monoclinic Co1 Na2 O4 Ru1 [C2/m]
functional: PBEsol
density of states within about 0.2 eV of the Fermi energy: 0.690 states/eV per atom
spin polarization around the Fermi energy: -72.63 %
maximum spin magnetic moment on a single atom: 2.612 Bohr magnetons

fcc La(001) slab [Fm-3m], 15.3 Å film
functional: PBEsol
density of states within about 0.2 eV of the Fermi energy: 1.573 states/eV per atom

WNbO4 [Cmmm]
functional: PBE
density of states within about 0.2 eV of the Fermi energy: 0.492 states/eV per atom

cubic In(001) slab [Fm-3m], 12.0 Å film
functional: PBE
density of states within about 0.2 eV of the Fermi energy: 0.543 states/eV per atom

face-centered cubic Pd(110) slab, 4.1 Å film
functional: LDA
density of states within about 0.2 eV of the Fermi energy: 2.746 states/eV per atom

cubic Co1 Ti1(110) slab [Pm-3m], 12.5 Å film
functional: PBEsol
remark: doubtful
density of states within about 0.2 eV of the Fermi energy: 0.984 states/eV per atom

orthorhombic As1 Nb1 P1 Ta1(010) slab [Imm2], 6.8 Å film
functional: vdW-DF-cx
density of states within about 0.2 eV of the Fermi energy: 0.597 states/eV per atom

Ru2GaBi [P21]
functional: PBE
density of states within about 0.2 eV of the Fermi energy: 0.773 states/eV per atom

Co1 Fe3, (010)-oriented slab, about 8 Å thick ({110} on the underlying cubic axes), with Pd for the outermost Co
functional: r2SCAN
density of states within about 0.2 eV of the Fermi energy: 0.718 states/eV per atom
spin polarization around the Fermi energy: -65.07 %
maximum spin magnetic moment on a single atom: 3.065 Bohr magnetons

C2 La1, (001)-oriented slab, about 13 Å thick, with Ge for the outermost C
functional: PBE
density of states within about 0.2 eV of the Fermi energy: 0.377 states/eV per atom

Ge2 Ta1, (0001)-oriented slab, about 9 Å thick, with Al for the outermost Ge
functional: r2SCAN
density of states within about 0.2 eV of the Fermi energy: 0.586 states/eV per atom

MnP-type NiSi(001) slab [Pnma], 14.1 Å film
functional: RPBE
density of states within about 0.2 eV of the Fermi energy: 0.429 states/eV per atom

O1 Ti1, (10-11)-oriented slab, about 7 Å thick, with S for the outermost O
functional: PBEsol
density of states within about 0.2 eV of the Fermi energy: 0.697 states/eV per atom

beta-tin Si(001) slab, 12.4 Å film
functional: PBEsol
remark: doubtful
density of states within about 0.2 eV of the Fermi energy: 0.419 states/eV per atom

tetragonal Au2 Ni1 Pd1(110) slab [P4/mmm], 6.2 Å film
functional: PBE
density of states within about 0.2 eV of the Fermi energy: 1.282 states/eV per atom
spin polarization around the Fermi energy: -69.51 %
maximum spin magnetic moment on a single atom: 0.683 Bohr magnetons

orthorhombic Co1 Fe1 Ni1(010) slab [Imm2], 5.2 Å film
functional: LDA
remark: doubtful
density of states within about 0.2 eV of the Fermi energy: 1.328 states/eV per atom